Calculations on Cs2NaInClF5 (I4mm) with PET-OMat-S+D3(BJ) (machine-learned potential) yield a lowest zone-center optical phonon frequency (negative if imaginary) of 27.68 cm-1.
With hybrid DFT (HSE06), we obtain for Hf11Mo (Immm) a theoretical energy gap of 0.00 eV.
Calculations on Li5PSe (P4/mmm) with vdW-DF3-opt2 (remark: doubtful) yield a hole effective mass (harmonic mean over directions) of 0.463 mₑ.
Calculations on Mg2Mn2S3Se (Cm) (+1% uniaxial strain along [001]) with DFT (PBEsol) yield a largest single-site spin moment (m_max) of 4.086 μ_B, an E(ε) − E(0) of 0.369 meV/atom and an applied uniaxial stress (σ > 0 for tension) of 0.570 GPa.